Calculated properties

With r²SCAN, we obtain for Sr2Ti2Sb2OF2 (space group I4/mmm) (+1% biaxial strain in the (001) plane) a strain normal to the (001) plane of -1.056 %.